Simulation summary

## Mg2Zn [Fm-3m, no. 225]
HSE06 hybrid DFT results
computed VBM–CBM gap: 0.0 eV

## BiMoO4 [P2_1/c, no. 14]
HSE06 hybrid DFT results
computed VBM–CBM gap: 1.4 eV

## Ta3Sb5O15 [Pnc2]
HSE06 hybrid DFT results
computed VBM–CBM gap: 3.0 eV

## HoIn [Pm-3m, no. 221]
r2SCAN meta-GGA results
volumetric mass density: 9.02 g/cm3
energy above the convex hull of competing phases: 13 meV/atom
DOS at the Fermi level: 0.46 per eV per atom

## Er3As2Te [P-3m1], (10-12) surface
r2SCAN meta-GGA results
molecular H2O adsorption energy (DFT, r2SCAN): -0.94 eV

## CrSe2 [P-3m1]
r2SCAN+U+rVV10 results
magnetic moment: 0.8 μB per atom

## stannite Cu2ZnGeS4 [I-42m, no. 121]
r2SCAN meta-GGA results
ionisation energy of a hydrogen-like donor: 22.3 meV
a_B* of a hydrogen-like donor: 30.7 angstrom
static permittivity ε_s in the screened Coulomb potential of a point charge: 10.5

## AgCdGaTe3 [I-42d]
r2SCAN meta-GGA results
magnetic moment: 0.0 μB per atom

## Ba4Hf3O10 [I4/mmm]
DD-r2SCANH with spin-orbit coupling results
offset of the lowest direct gap above the band gap computed with DD-r²SCANH: 0.05 eV

## Ta3Os2 [Cmm2, no. 35]
r2SCAN meta-GGA results
shear modulus G: 126 GPa
elastic modulus: 330 GPa

## Sr3InP3 (100) surface [Pnma, no. 62]
r2SCAN meta-GGA results
surface formation energy: 0.5 J/m^2

## La5Au3 [P63/mcm]
r2SCAN meta-GGA results
volumetric mass density: 8.85 g/cm3
energy above the convex hull of competing phases: 41 meV/atom
cohesive energy (E_coh): 4.40 eV per atom
DOS at the Fermi level: 0.96 per eV per atom